According to PET-OMat-S (machine-learned potential), chalcopyrite CuAlSe2 (+2.25% uniaxial strain along [110]) has an energy relative to the unstrained cell of 2.508 meV/atom and a uniaxial stress, positive in tension of 1.585 GPa.
At the r2SCAN level, rhombohedral Sn5SSe3Te (R3m, no. 160) (+1.5% uniaxial strain along [0001]) shows an energy relative to the unstrained cell of 0.334 meV/atom and a uniaxial stress, positive in tension of 0.271 GPa.
At the r2SCAN+rVV10 level, HfMo2O8 (P-3m1) (-1.2% biaxial strain in the (0001) plane) (remark: doubtful: it relaxed to a cell whose proportions differ from the given one's by over 8%) shows an energy relative to the unstrained cell of 0.764 meV/atom and a mean in-plane stress, positive in tension of -1.171 GPa.
At the PBEsol level, trigonal InGa5Bi6 (P3m1, no. 156) (-3% biaxial strain in the (0001) plane) (remark: doubtful) shows an energy relative to the unstrained cell of 14.96 meV/atom.
At the PBEsol level, TaAs (I41md) (+0.5% uniaxial strain along [001]) shows an energy relative to the unstrained cell of 0.273 meV/atom and a uniaxial stress, positive in tension of 0.921 GPa.
According to HSE06, orthorhombic Zr4Mo4Al3Ga (Amm2, no. 38) (+2.4% biaxial strain in the (001) plane) (remark: doubtful) has an energy relative to the unstrained cell of 19.69 meV/atom.
At the r2SCAN level, rhombohedral Ga3AlN3P (R3m, no. 160) (+2% biaxial strain in the (0001) plane) shows an energy relative to the unstrained cell of 11.55 meV/atom and a mean in-plane stress, positive in tension of 6.864 GPa.
At the GFN1-xTB (tight binding) level, rhombohedral InGa4P3As2 (R3m, no. 160) (+1% uniaxial strain along [11-20]) shows an energy relative to the unstrained cell of 0.627 meV/atom and a uniaxial stress, positive in tension of 0.859 GPa.